r²SCAN run on PaO₂HSe (No. 11) finished: theoretical E_g = 0.6 eV
HSE run on InRuO4 (P21/c) finished: theoretical E_g = 1.8 eV